compound & symmetry & system & functional & result \\
\hline
NbMo$_{3}$As$_{6}$ & Cm, #8 & - & PET-OMAD-S (machine-learned potential) & v$_{t}$ (polycrystal) 3.020 km s⁻¹; θ$_{D}$^el 386.0 K \\
BaAgSF & P4/nmm, #129 & Se-on-S substitution (SeS), 1/8 substitution & DD-r2SCANH & calculated widest band gap in the vicinity of the Fermi level 3.237 eV; calculated E$_{LUMO}$ − E$_{HOMO}$ 3.237 eV \\